r2SCAN+rVV10 gives NaGeSiN3 (Cc) a volume of 11.3 Å³ per atom.
r2SCAN+rVV10 gives Sb2SeS2 (Pnma) a density of 4.56 g/cm³, an energy above competing phases of 88 meV/atom and a cohesive energy of 3.09 eV/atom.
a search for hops corrected in HSE06 (with a learned potential, which alone relaxed some or all structures) gives barium indium tantalate (Fm-3m) (ion: H, by: interstitial, directions: 3) a migration barrier for interstitial H in all three directions, by HSE06 of 0.44 eV.
DFT (r2SCAN) predicts that Fe9Al2B9(010) (Cmcm) has a surface energy of 1.14 J/m².
DFT (r2SCAN) gives TiWC2 (P63/mmc) a density of 10.08 g/cm³, an energy above competing phases of 233 meV/atom, a cohesive energy of 7.35 eV/atom and a states at Fermi level of 0.09 per eV per atom.
DFT (r2SCAN) predicts that sodium strontium orthoborate(010) (P21/c) has a surface energy of 0.74 J/m².
Experimentally, CaO (Fm-3m) has a mean surface energy of 1.37 J/m² (296 K, surface enthalpy from heat of dissolution of powder, heat of solution calorimetry). DFT (r2SCAN) gives the (10-10) surface of CaO (P63/mmc) a surface energy of 1.23 J/m².
r2SCAN+rVV10 predicts that Ge7N8 (Cm) has a density of 5.12 g/cm³ and a cohesive energy of 4.47 eV/atom.
hybrid DFT (HSE06) gives KDyO2 (R-3m) (remark: 4f levels left out) a calculated least direct gap of 5.60 eV and a calculated band gap with spin-orbit coupling of 5.48 eV.
hybrid DFT (HSE06) predicts that Na8GdGa6Ge5O24(CH4)(BH4) (P2) has a calculated band gap of 4.48 eV.
r2SCAN+U+rVV10 gives metavanadic acid(101) (P21/c) a surface energy of 0.47 J/m².
DFT (r2SCAN) gives KSmTe2 (R-3m) an electronic permittivity by r2SCAN of 6.09.
DFT (r2SCAN) predicts that Zr7Sn15TaTcO48(-111) (P1) has a surface energy of 1.15 J/m².
DFT (r2SCAN) gives CsRh4GeSiAs (P4/nmm) a net magnetic moment of 0.00 μB per atom.
RPBE gives Ni3SbAs(001) (Pnma) (slab: large) an adsorption energy of H by RPBE of -0.22 eV, an adsorption energy of O by RPBE of 0.98 eV and an adsorption energy of H less that of O by RPBE of -1.20 eV.
r2SCAN+rVV10 predicts that BaCo3O6 (Cmcm) (remark: the magnetic order is undecided) has a largest atomic moment of 0.25 μB, a magnetisation of 0.00 T, a size of the spin polarisation at Fermi level of 0.00 % and a lead of parallel spins over the best other order of 0.0 meV per magnetic atom.
r2SCAN+rVV10 predicts that Y2CdSe4(023) (Cmc21) (remark: may be polar) has a surface energy of 0.72 J/m².
hybrid DFT (HSE06) predicts that Si4N5 (R-3) has a calculated band gap of 4.00 eV.
DFT (r2SCAN) predicts that Sr3LaAlNb4SiO14 (P21) has an energy above competing phases of 26 meV/atom.
DFT (r2SCAN) predicts that layered hexagonal MgMoN2 has a formation energy of -0.99 eV per atom.
DFT (r2SCAN) gives CoSn-type NiIn a density of 8.46 g/cm³, an energy above competing phases of -33 meV/atom, a cohesive energy of 3.75 eV/atom and a states at Fermi level of 0.42 per eV per atom.
DFT (r2SCAN) predicts that Ba2Sc2O5 (P4/mmm) has a net magnetic moment of 0.00 μB per atom.
r2SCAN+U predicts that LaFe2O5 (Pbam) (remark: the magnetic order is undecided) has a net magnetic moment of 0.06 μB per atom.
hybrid DFT (HSE06) gives BaLaH2OCl (P4/nmm) a calculated band gap of 4.18 eV.